crystal; space group; case; functional; result
WP; -; (11-20) film, about 10 Å thick; PBEsol; work function 4.80 eV
trigonal HfWS2Te2; #156; point defect Bi_Te (next to 3 W), substituted fraction x = 1/8; LDA; density of states within about 0.4 eV of the Fermi level 0.577 states/eV per atom